monoclinic Ti₂Mo₃Ni in Cm (at 1.5 GPa) was studied in PBE, where its distance from Mo to its farthest first-shell neighbor equals 3.041 Å and its volumetric strain equals -0.800 %. rhombohedral Ga₅P₃As₂ in R3m (+0.5% uniaxial strain parallel to [0001]) was studied in PBEsol, where its ΔE vs. the undeformed cell equals 0.203 meV per atom and its applied uniaxial stress (σ > 0 for tension) equals 0.738 GPa.